{"formula": "β-Si3N4(0001) with surface densities of 6.0 nm⁻² for NH2 and 6.0 nm⁻² for NH", "case": "band of the skeletal bend at CH bonded to two C and Hf (the lower in wavenumber of 2 such; 2 modes per cell) at the reacting site after the step N-H* + HfCp(NMe2)3 → N-Hf(C5H5)(NMe2)2* + HNMe2, 1.5 nm² cell", "xc": "r2SCAN+rVV10", "remark": "such values missed their lab check in r2SCAN+rVV10; the product may have lower forms", "harmonic wavenumber (intensity-weighted mean) [cm-1]": 634, "harmonic wavenumber with D in place of H [cm-1]": 557}
{"formula": "InEt3 adsorbed on hydroxylated α-Al2O3(0001), with 15.3 bridging OH per nm²", "case": "coverage 0.73 per nm², intact", "xc": "ωB97M-V//r2SCAN+rVV10", "remark": "not checked against measurements", "adsorption energy (negative if bound) [eV]": -1.48}
{"formula": "W", "sg": "Im-3m", "xc": "rev-vdW-DF2", "highest phonon frequency, without LO-TO splitting [cm-1]": 217, "zero-point energy [eV/atom]": 0.029, "vibrational entropy at 298 K per mole of formula units [J/(mol K)]": 33.2}
{"formula": "4H-SiC(0001) with bilayer-height steps and H termination away from the reaction site", "case": "reaction SiHCl(g) → SiHCl* (addition to dangling bonds; the Si atom bridges the two sites) at two neighbouring atoms of a step's edge (bare C and bare C), 2.62 nm² cell", "xc": "rev-vdW-DF2//r2SCAN+rVV10", "remark": "not checked against measurements; one of the step's bonds has already formed", "adsorption energy before reaction (negative if bound) [eV]": -3.26}